DFT results

Formula & Case & Method & Remark & Result \\
\hline
Cu substituting for one Si atom at a depth of 3.0 Å in Si-terminated NiSi2(111) & - & rev-vdW-DF2 & - & height of Cu above the clean surface's top atoms -3.05 Å; displacement of Cu from the lattice site 0.01 Å; distance from Cu to the nearest Ni 2.46 Å; distance from Cu to the nearest Si 2.63 Å; Bader charge of Cu 0.06 e; largest displacement of a host atom 0.16 Å \\
Cu in place of one Ni atom 0.1 Å below the Ni/Si-terminated NiSi(010) surface & axes b < a < c & rev-vdW-DF2 & - & height of Cu above the clean surface's top atoms 0.06 Å; displacement of Cu from the lattice site 0.15 Å; distance from Cu to the nearest Si 2.35 Å; distance from Cu to the nearest Ni 2.62 Å; Bader charge of Cu -0.09 e; largest displacement of a host atom 0.21 Å \\
Cu in place of one Ir atom 0.8 Å below the Si-terminated IrSi(011) surface & axes b < a < c & rev-vdW-DF2 & - & height of Cu above the clean surface's top atoms -0.73 Å; displacement of Cu from the lattice site 0.20 Å; distance from Cu to the nearest Si 2.41 Å; distance from Cu to the nearest Ir 2.74 Å; Bader charge of Cu 0.07 e; largest displacement of a host atom 0.21 Å \\
Cu substituting for one Si atom at a depth of 0.4 Å in Si-terminated TaSi2(10-12) & - & rev-vdW-DF2 & - & height of Cu above the clean surface's top atoms -0.33 Å; displacement of Cu from the lattice site 0.14 Å; distance from Cu to the nearest Si 2.49 Å; distance from Cu to the nearest Ta 2.67 Å; Bader charge of Cu -0.29 e; largest displacement of a host atom 0.07 Å \\
Cu_Nb in NbSi2(10-12) (Si-terminated, site depth 3.3 Å) & - & rev-vdW-DF2 & - & height of Cu above the clean surface's top atoms -3.52 Å; displacement of Cu from the lattice site 0.28 Å; distance from Cu to the nearest Si 2.49 Å; distance from Cu to the nearest Nb 2.99 Å; Bader charge of Cu -0.08 e; largest displacement of a host atom 0.36 Å \\
Cu_Co in CoSi(100) (Co/Si-terminated, site depth 4.3 Å) & - & rev-vdW-DF2 & - & height of Cu above the clean surface's top atoms -4.35 Å; displacement of Cu from the lattice site 0.02 Å; distance from Cu to the nearest Si 2.39 Å; distance from Cu to the nearest Co 2.64 Å; Bader charge of Cu -0.14 e; largest displacement of a host atom 0.09 Å \\
Ni-terminated δ-Ni2Si(100) with Cu substituted for one Si atom 3.1 Å below the surface & b < a < c setting & rev-vdW-DF2 & - & height of Cu above the clean surface's top atoms -3.09 Å; displacement of Cu from the lattice site 0.04 Å; distance from Cu to the nearest Ni 2.35 Å; Bader charge of Cu -0.01 e; largest displacement of a host atom 0.14 Å \\
substitutional Cu at a site 4.6 Å below the Ta(110) surface & - & rev-vdW-DF2 & - & height of Cu above the clean surface's top atoms -4.59 Å; displacement of Cu from the lattice site 0.01 Å; distance from Cu to the nearest Ta 2.83 Å; Bader charge of Cu -0.68 e; largest displacement of a host atom 0.07 Å \\
Al/Ru-terminated RuAl(110) with one Ru atom 2.1 Å below the surface replaced by Cu & - & rev-vdW-DF2 & - & height of Cu above the clean surface's top atoms -2.12 Å; displacement of Cu from the lattice site 0.01 Å; distance from Cu to the nearest Al 2.62 Å; distance from Cu to the nearest Ru 2.91 Å; Bader charge of Cu -0.63 e; largest displacement of a host atom 0.07 Å \\
Cu_Ta in Al3Ta(110) (Al-terminated, site depth 1.3 Å) & Cu moves off-site on relaxation & rev-vdW-DF2 & - & height of Cu above the clean surface's top atoms -0.20 Å; displacement of Cu from the lattice site 1.06 Å; distance from Cu to the nearest Al 2.60 Å; Bader charge of Cu -0.74 e; largest displacement of a host atom 0.18 Å \\
Cu in place of one Rh atom 2.3 Å below the Al/Rh-terminated RhAl(110) surface & - & rev-vdW-DF2 & - & height of Cu above the clean surface's top atoms -2.19 Å; displacement of Cu from the lattice site 0.06 Å; distance from Cu to the nearest Al 2.61 Å; distance from Cu to the nearest Rh 2.86 Å; Bader charge of Cu -0.58 e; largest displacement of a host atom 0.12 Å \\
Mo/Si-terminated tetragonal MoSi2(110) with one Mo atom at 4.6 Å depth replaced by Cu & - & rev-vdW-DF2 & - & height of Cu above the clean surface's top atoms -4.42 Å; displacement of Cu from the lattice site 0.14 Å; distance from Cu to the nearest Si 2.58 Å; distance from Cu to the nearest Mo 3.10 Å; Bader charge of Cu -0.03 e; largest displacement of a host atom 0.07 Å \\
Cu in place of one Ru atom 4.2 Å below the Ru(0001) surface & - & rev-vdW-DF2 & - & height of Cu above the clean surface's top atoms -4.22 Å; displacement of Cu from the lattice site 0.03 Å; distance from Cu to the nearest Ru 2.66 Å; Bader charge of Cu 0.05 e; largest displacement of a host atom 0.03 Å \\
one copper atom replacing a host atom 4.0 Å beneath the (111) face of ferromagnetic nickel & - & rev-vdW-DF2 & - & height of Cu above the clean surface's top atoms -4.00 Å; displacement of Cu from the lattice site 0.01 Å; distance from Cu to the nearest Ni 2.48 Å; Bader charge of Cu 0.04 e; change in the slab's magnetic moment -1.0 μB; largest displacement of a host atom 0.03 Å \\
copper replacing one host atom in the outermost plane of the iridium (100) surface & - & rev-vdW-DF2 & the real surface reconstructs, unlike this one & height of Cu above the clean surface's top atoms 0.06 Å; displacement of Cu from the lattice site 0.06 Å; distance from Cu to the nearest Ir 2.68 Å; Bader charge of Cu 0.25 e; largest displacement of a host atom 0.03 Å \\
Cu in place of one Al atom 4.1 Å below the Al/Co-terminated CoAl(110) surface & - & rev-vdW-DF2 & - & height of Cu above the clean surface's top atoms -4.13 Å; displacement of Cu from the lattice site 0.01 Å; distance from Cu to the nearest Co 2.46 Å; distance from Cu to the nearest Al 2.81 Å; Bader charge of Cu -0.15 e; largest displacement of a host atom 0.03 Å \\
substitutional Cu at a site 2.3 Å below the Pd(111) surface & - & rev-vdW-DF2 & - & height of Cu above the clean surface's top atoms -2.27 Å; displacement of Cu from the lattice site 0.01 Å; distance from Cu to the nearest Pd 2.72 Å; Bader charge of Cu 0.30 e; largest displacement of a host atom 0.06 Å \\
substitutional Cu at a site 4.4 Å below the W(110) surface & - & rev-vdW-DF2 & - & height of Cu above the clean surface's top atoms -4.46 Å; displacement of Cu from the lattice site 0.04 Å; distance from Cu to the nearest W 2.73 Å; Bader charge of Cu -0.22 e; largest displacement of a host atom 0.06 Å \\
substitutional Cu at a site 1.8 Å below the Rh(100) surface & - & rev-vdW-DF2 & - & height of Cu above the clean surface's top atoms -1.89 Å; displacement of Cu from the lattice site 0.06 Å; distance from Cu to the nearest Rh 2.64 Å; Bader charge of Cu 0.25 e; largest displacement of a host atom 0.04 Å \\
Cu_Zr in ZrSi2(021) (Si-terminated, site depth 1.1 Å) & axes c < a < b & rev-vdW-DF2 & - & height of Cu above the clean surface's top atoms -1.46 Å; displacement of Cu from the lattice site 0.48 Å; distance from Cu to the nearest Si 2.43 Å; Bader charge of Cu -0.07 e; largest displacement of a host atom 0.60 Å \\
substitutional Cu at a site 4.6 Å below the Mo(100) surface & - & rev-vdW-DF2 & - & height of Cu above the clean surface's top atoms -4.62 Å; displacement of Cu from the lattice site 0.02 Å; distance from Cu to the nearest Mo 2.73 Å; Bader charge of Cu -0.35 e; largest displacement of a host atom 0.09 Å \\
Cu in place of one Al atom 4.2 Å below the Al/Ni-terminated NiAl(110) surface & - & rev-vdW-DF2 & - & height of Cu above the clean surface's top atoms -4.18 Å; displacement of Cu from the lattice site 0.02 Å; distance from Cu to the nearest Ni 2.52 Å; distance from Cu to the nearest Al 2.81 Å; Bader charge of Cu -0.13 e; largest displacement of a host atom 0.06 Å \\
substitutional Cu at a site 2.2 Å below the Nb(110) surface & - & rev-vdW-DF2 & - & height of Cu above the clean surface's top atoms -2.33 Å; displacement of Cu from the lattice site 0.08 Å; distance from Cu to the nearest Nb 2.77 Å; Bader charge of Cu -0.68 e; largest displacement of a host atom 0.11 Å \\
Cu_Si in ScSi(010) (Sc-terminated, site depth 0.4 Å) & axes c < a < b & rev-vdW-DF2 & - & height of Cu above the clean surface's top atoms -0.46 Å; displacement of Cu from the lattice site 0.07 Å; distance from Cu to the nearest Si 2.39 Å; distance from Cu to the nearest Sc 2.70 Å; Bader charge of Cu -1.32 e; largest displacement of a host atom 0.06 Å \\
Al/Ir-terminated IrAl(110) with one Ir atom 2.3 Å below the surface replaced by Cu & - & rev-vdW-DF2 & - & height of Cu above the clean surface's top atoms -2.25 Å; displacement of Cu from the lattice site 0.09 Å; distance from Cu to the nearest Al 2.60 Å; distance from Cu to the nearest Ir 2.90 Å; Bader charge of Cu -0.44 e; largest displacement of a host atom 0.08 Å \\